formula	symmetry	system	theory	remark	result
a-InGaZnO4 (low density, 4.75 g/cc)	-	O atom (bonded to 1 In and 2 Ga; 3.26 Å from the defect) at interstitial H (charge +1; as a hydroxyl; nearest metals Ga at 2.6 Å, In at 2.8 Å, Ga at 2.9 Å, Zn at 3.0 Å and Zn at 3.4 Å)	HSE06 on r2SCAN geometries	such values missed their lab check; a learned potential made the glass	nuclear quadrupole coupling constant C_Q of ¹⁷O -5.61 MHz
In-Ga-Zn oxide (amorphous, 2:1:1 metal atomic ratio)	-	Zn atom (neighbours O at 1.94, 1.98 and 1.98 Å; H at 1.61 Å; nearest metal Zn at 2.82 Å; 1.61 Å from the defect) at interstitial H (charge -1; as H on metal; nearest metals Zn at 1.6 Å, Zn at 1.7 Å, In at 2.6 Å, Ga at 2.9 Å and Zn at 3.2 Å)	r2SCAN ΔSCF	not checked against measurements; a learned potential made the glass; usually not the lowest form at this charge; includes a lasting rearrangement of the glass; without the cell's charged background, about 0.2 eV higher per unit of positive charge	ΔBE(Zn 2p) relative to the Zn mean in the defect-free film 0.26 eV
V_O defect in amorphous In-Zn oxide, In/Zn = 2/1	-	168-atom supercell, sample 2	HISS + transition-state theory with r2SCAN prefactors	a learned potential made the glass; not checked against measurements; the highest saddle's energy is only estimated	Arrhenius Ea of defect diffusivity D, charge +2, 100–400 °C 1.32 eV; base-10 logarithm of the diffusivity prefactor D0 in cm²/s in the +2 charge state, 100–400 °C -0.1
gas-phase reaction Pd(dmap)2 + H2O → Pd(OH)(dmap) + Hdmap	-	dmap: 1-dimethylamino-2-propoxo	transition-state theory on ωB97M-V//PBE0-D3(BJ)	not checked against measurements; the saddle lies below the separated products; the barrier from the reactants' complex may be much higher	log10 of the rate per molecule in s⁻¹ at a co-reactant partial pressure of 100 Pa and 200 °C -8.2; log10 of the rate per molecule in s⁻¹ at a co-reactant partial pressure of 100 Pa and 300 °C -5.0; log10 of the rate per molecule in s⁻¹ at a co-reactant partial pressure of 100 Pa and 400 °C -2.7
In-Ga-Zn oxide (amorphous, 2:2:1 metal atomic ratio)	-	O atom (bonded to 1 In and 2 Ga at 1.82 to 2.25 Å), pristine, quenched model 7	DFT (r2SCAN)	such values missed their lab check; a learned potential made the glass	nuclear quadrupole coupling constant C_Q of ¹⁷O 4.44 MHz; ηQ 0.77
sinoite (Si2N2O)	-	oxygen divacancy (VO–VO), charge +1, spin 1/2, about Cs symmetry, nucleus: Si with 3 N at 1.69 to 1.70 Å, with the most spin, mean of 2 alike	DD-PBE0 on HSE06 geometries	this charge is never the stable one; the isotropic part lacks core polarization	isotropic part of the ²⁹Si hyperfine tensor -149 MHz; ²⁹Si dipolar hyperfine coupling T (A∥ = a_iso + 2T) -22.1 MHz
orthorhombic ScPdGa	Pnma, #62	DFT-r2SCAN optimised structure, b0 < a0 < c0	hybrid DFT (HSE06)	-	G/A (ballistic) across (111) 0.579 ×10¹⁵ S/m²
interstitial Ru in amorphous HfAl2O5	-	charge state +4, EF at midgap, averaged over the lowest-energy site of each cell	PBEsol on r2SCAN geometries	not checked against measurements; a learned potential made the glass; the glass settled further in some cells	solution energy referenced to bulk Ru 5.29 eV; solution energy relative to a free Ru atom -2.48 eV
parallel-stacked bilayer MoS2 along the AbA BcB → AbA CaC sliding path	-	layers pressed together at 2 GPa, registry given from bottom to top, anions as capital letters	DFT (LDA)	not checked against measurements	lattice constant (fixed at the monolayer value) 3.120 Å; change in the electrostatic potential discontinuity, top-side minus bottom-side vacuum 231.2 mV; switchable 2D sheet polarization (half the size of the change in dipole per area normal to the plane) 1.024 pC/m; E_barrier for interlayer sliding 33.86 meV per unit cell; area-normalized sliding barrier 4.015 meV/Å^2; interlayer shear strength 1130 MPa
initially clean w-ZnO(10-10) after exchanging 6.0 O per nm² for 2 Br each	-	in-plane supercell area: 1.34 nm2	HSE06//r2SCAN+rVV10	-	slab VBM vs. vacuum -6.91 eV; LUMO level of the slab relative to vacuum -5.45 eV
thermal ALD of CuAl2 on Al-terminated θ-CuAl2(001) from Cu(P(CH3)3)Cp, then Al(CH3CH(CH2)CH3)3	-	doses: 10 Pa for 2 s then 100 Pa for 10 s, with 5 s purges	a mean-field microkinetic model on RPBE//rev-vdW-DF2 (worse than guessing on published processes)	this model missed its lab check; the precursor already loosens a ligand as it lands; the model has no sink for the precursor's carbon, so any that stays limits growth; saturation is unsure, as dense layers rebuild the surface; no growth of CuAl2, with solid C favoured; that may be false, as this functional puts deposition too far uphill; not yet steady	net Al atom uptake per ALD cycle at 200 °C -0.017 atoms/nm²; net Cu atom uptake per ALD cycle at 200 °C 0.027 atoms/nm²; net Al atom uptake per ALD cycle at 400 °C 0.00 atoms/nm²; net Cu atom uptake per ALD cycle at 400 °C 0.0063 atoms/nm²
reaction NbCp(CO)4(g) + Si2H6(g) → NbSi2(s) + 5/3 CH3CCH(g) + 4 CO(g) + 13/6 H2(g)	-	-	RPBE//rev-vdW-DF2	this method missed its lab check, putting depositions too far uphill	electronic energy change of the reaction, ΔE 3.52 eV; thermodynamic driving force as ΔG of reaction at 200 °C, each gas at 1 bar -0.62 eV; thermodynamic driving force as ΔG of reaction at 300 °C, each gas at 1 bar -1.42 eV; thermodynamic driving force as ΔG of reaction at 400 °C, each gas at 1 bar -2.21 eV